Computed values

According to PET-OMat-S (machine-learned potential), Ti2Nb2MoCo3 (P4mm) (2 + 2 superlattice) has an E_f of -0.17 eV per atom.